Computed values

optB88-vdW//rev-vdW-DF2 gives the reaction Ru(cymene)(chd)* → Ru(chd)* + cymene* on Ru(0001) precovered with 5.0 O per nm² (1.59 nm² cell, chd: 1,3-cyclohexadiene, cymene: p-cymene) (remark: the same calculation in rev-vdW-DF2 missed its lab check on clean surfaces' barriers; any barrier to entering the layer is left out; DFT didn't follow the whole path) a transition-state energy referenced to the vapour-phase reactant of -0.50 eV.